formula  case  functional  remark  free surface segregation energy E_seg (bulk Cu substitutional reference, most stable site on either fracture surface, exothermic negative) [eV]
beryllium at the Σ3 (111)[11̄0] symmetric tilt grain boundary in fcc copper  one solute atom per 0.66 nm²  DFT (r2SCAN)  not checked against measurements  0.00